H in an interstitial position (H_i) in α-NaFeO2-type SrHfN2 (in the growth that favours it most) was studied in r2SCAN with HSE06 band edges, where its formation energy with Fermi level in mid gap equals 0.61 eV.
Within r2SCAN, the (100) surface plane of Zr5N2 (zirconium nitride) (C2/c) (top layer Zr, then N) is found to have a surface energy of 2.13 J/m².
Within r2SCAN with HSE06 band edges, Cl substituting for O (ClO) in CsSm(CO3)2 (C2/c) (site 8f at 0.09 0.38 0.1) (remark: 4f levels left out) is found to have a transition level above valence band (+1/0) of 3.35 eV, a transition level below conduction band (+1/0) of 2.70 eV, a transition level above valence band (0/-1) of 3.69 eV and a transition level below conduction band (0/-1) of 2.35 eV.
The (001) surface plane of AgFe(SO4)2 (C2/m) (top layer half a layer of Ag, then O, from the bulk band edges) was studied in HSE06, where its ionization potential equals 6.85 eV.